Computed values

r²SCAN gives monoclinic MnCoSi₂ (P2₁) a NN Co–Si separation of 2.26 Å and a NN Mn–Si separation of 2.31 Å. r2SCAN+rVV10 predicts that triclinic C₁₆H₁₀N₄O₂ (P1̄) has a NN C–H separation of 1.08 Å, a NN C–O separation of 1.21 Å, a NN C–N separation of 1.31 Å and a C–C nearest-neighbor distance of 1.38 Å. r2SCAN+U predicts that triclinic Cu₂CoMn₃(PO₄)₆ (P1) has a NN P–O separation of 1.49 Å, a NN Mn–O separation of 1.83 Å, a NN Co–O separation of 1.86 Å and a NN Cu–O separation of 1.98 Å. r²SCAN gives tetragonal Fe₄Zn₅ (I4/mmm) a Fe–Fe nearest-neighbor distance of 2.49 Å and a Zn–Zn nearest-neighbor distance of 2.53 Å. r2SCAN+rVV10 predicts that orthorhombic Er₅CoSb₂ (Pnma) has a NN Er–Co separation of 2.64 Å and a NN Er–Sb separation of 3.05 Å. r²SCAN predicts that monoclinic BaV₂TeO₈ (P2₁/c) has a NN V–O separation of 1.64 Å, a NN Te–O separation of 1.91 Å and a NN Ba–O separation of 2.75 Å. r2SCAN+rVV10 gives AgPb5Cl12 (C2/m) a NN Ag–Cl separation of 2.49 Å and a NN Pb–Cl separation of 2.77 Å. r²SCAN predicts that tetragonal Zr₆In₂ON (I4/mmm) has a NN Zr–N separation of 2.19 Å, a NN Zr–O separation of 2.21 Å and a NN Zr–In separation of 3.11 Å. r²SCAN gives tetragonal TiTaMoRu (P4mm) a NN Ti–Mo separation of 2.72 Å, a NN Ti–Ru separation of 2.72 Å and a NN Ta–Ru separation of 2.73 Å. r²SCAN gives orthorhombic Sc₄ZnSnO (Cmcm) a NN Sc–O separation of 2.13 Å, a NN Sc–Zn separation of 2.89 Å and a NN Sc–Sn separation of 2.93 Å. r2SCAN+U gives triclinic LaY₃Mo₄O₁₄ (P1̄) a NN Mo–O separation of 2.00 Å, a NN Y–O separation of 2.21 Å and a NN La–O separation of 2.35 Å. r²SCAN gives cubic TiCoPtGa (F4̄3m) a NN Co–Ga separation of 2.63 Å and a NN Ti–Pt separation of 2.63 Å. r²SCAN predicts that trigonal Sc₂HfN₃ (P3̄m1) has a NN Hf–N separation of 2.24 Å and a NN Sc–N separation of 2.24 Å. r²SCAN gives Y4Mg3Pt (P4/mmm) a NN Y–Pt separation of 3.05 Å and a NN Y–Mg separation of 3.25 Å. r2SCAN+rVV10 predicts that CsLiPb2Cl6 (P1) has a NN Li–Cl separation of 2.42 Å, a NN Pb–Cl separation of 2.79 Å and a NN Cs–Cl separation of 3.35 Å. r²SCAN predicts that trigonal Y₃Rh₂ (P3̄m1) has a NN Y–Rh separation of 2.92 Å. r²SCAN gives monoclinic MgHf₂Zr₂ (C2/c) a NN Hf–Zr separation of 3.06 Å and a Mg–Mg nearest-neighbor distance of 3.09 Å. r²SCAN predicts that orthorhombic TiFe₆Ga₆ (Immm) has a Fe–Fe nearest-neighbor distance of 2.47 Å, a NN Fe–Ga separation of 2.53 Å and a NN Ti–Ga separation of 2.70 Å. r2SCAN+U predicts that orthorhombic Ba₂Mn₂O₅ (Imma) has a NN Mn–O separation of 1.86 Å and a NN Ba–O separation of 2.69 Å. r²SCAN predicts that monoclinic Hf₂Co₄Ga₃ (C2/m) has a NN Co–Ga separation of 2.40 Å and a NN Hf–Co separation of 2.56 Å. r²SCAN gives LaFe5P3 (Cmcm) a NN Fe–P separation of 2.30 Å, a Fe–Fe nearest-neighbor distance of 2.38 Å and a NN La–P separation of 3.00 Å. r²SCAN predicts that monoclinic Sc₂GaC (C2/c) has a NN Sc–C separation of 2.26 Å and a NN Sc–Ga separation of 3.03 Å. r²SCAN predicts that orthorhombic Mg₁₁Au₄In₉ (Cmmm) has a NN Mg–Au separation of 2.76 Å, a NN Au–In separation of 2.94 Å and a NN Mg–In separation of 3.05 Å. r²SCAN gives monoclinic Cs₃PuO₄(OH)₂·H₂O (P2₁/c) a NN O–H separation of 0.97 Å, a NN Pu–O separation of 1.87 Å and a NN Cs–O separation of 3.01 Å.